Computed values

With r2SCAN+U, we obtain for BaW₂O₆ (barium tungsten oxide) in No. 12 (for T = 300 K) an upper cut-off frequency enclosing 50% of the integrated spectral thermal conductivity κ(ω) for 100 nm grains of 59 1/cm and an upper cut-off frequency enclosing 90% of the integrated spectral thermal conductivity κ(ω) for 100 nm grains of 265 1/cm.
Calculations on KNa2BO3 in Pmmn (at 300 K) with r²SCAN yield an upper cut-off frequency enclosing 50% of the integrated spectral thermal conductivity κ(ω) for 100 nm grains of 76 1/cm and an upper cut-off frequency enclosing 90% of the integrated spectral thermal conductivity κ(ω) for 100 nm grains of 227 1/cm.
With r²SCAN, we obtain for Na₃BiMg₂O₆ (sodium bismuth magnesium oxide) in No. 12 (for T = 600 K) an upper cut-off frequency enclosing 50% of the integrated spectral thermal conductivity κ(ω) for 100 nm grains of 90 1/cm and an upper cut-off frequency enclosing 90% of the integrated spectral thermal conductivity κ(ω) for 100 nm grains of 285 1/cm.
With r²SCAN, we obtain for MgV₄S₈ (magnesium vanadium sulfide) in No. 216 (for T = 600 K) an upper cut-off frequency enclosing 50% of the integrated spectral thermal conductivity κ(ω) for 100 nm grains of 71 1/cm and an upper cut-off frequency enclosing 90% of the integrated spectral thermal conductivity κ(ω) for 100 nm grains of 115 1/cm.